{"formula": "bare Cu(111) slab", "case": "surface Cu atom (bonded to 9 Cu, and to Si of the adsorbate; 0.1 Å above the adsorbate-free surface's top heavy atom) beside reacted Si2Cl6 (split into Cl5Si2 (on Cu) and Cl (on Cu)), areal coverage of 1.14 per square nanometer", "xc": "r2SCAN+rVV10", "remark": "other products may be lower", "shortest bond length Cu-Cu [Å]": 2.49, "longest bond length Cu-Cu [Å]": 2.57, "bond length Cu-Si (to the adsorbate) [Å]": 2.74}